Computed values

trigonal GaAlPBi [P3m1, trigonal], fixed GaAlPSb cell / HSE06 hybrid DFT / theoretical bandgap 0.21 eV
tetragonal Y<sub>2</sub>ZnAl [P4/mmm, tetragonal] / HSE06 hybrid DFT / theoretical bandgap 0.00 eV
FeB-type hafnium monosilicide, applied [010]–[100] shear of +3.38% / HSE06 hybrid DFT / theoretical bandgap 0.00 eV
Sn3Zn2SeSTe3 [Cm] / WC / theoretical bandgap 0.35 eV
orthorhombic Hg<sub>3</sub>ZnS<sub>2</sub>Te<sub>2</sub> [Pmm2, orthorhombic], biaxially strained by +2.4% in the (001) plane, cell otherwise fixed / r2SCAN+D3(BJ) / theoretical bandgap 0.00 eV
trigonal Pb<sub>5</sub>SnS<sub>4</sub>Se<sub>2</sub> [P-3m1, trigonal] / HSE06 hybrid DFT / theoretical bandgap 0.62 eV
orthorhombic MgNiO<sub>2</sub> [Pmmm, orthorhombic] / DD-RSH-CAM / theoretical bandgap 5.42 eV
monoclinic Ga<sub>2</sub>Ge<sub>2</sub>TeS [P2/m, monoclinic] / DFT-LDA / theoretical bandgap 0.24 eV
rhombohedral BaTiO3 [R3m], at 8 GPa / HSE06 hybrid DFT / theoretical bandgap 3.43 eV [measured: BaTiO3 (P4mm) at ambient pressure: band gap = 3.3 eV]
MgSiO3 [Ibam], +3.38% shear strain between [001] and [010] / DD-r2SCANH / theoretical bandgap 8.78 eV [measured: unstrained MgSiO3 (enstatite, Pbca): band gap = 8.8 eV (300 K, normal-incidence specular reflectance)]
cubic PdCu<sub>4</sub>Sb [F-43m, cubic], at a pressure of 4 GPa / HSE06 hybrid DFT / theoretical bandgap 0.00 eV
trigonal Ga<sub>2</sub>Al<sub>2</sub>N<sub>3</sub>P [P3m1, trigonal], (0001)-plane biaxial strain: -0.8% / GGA-PBEsol / theoretical bandgap 0.00 eV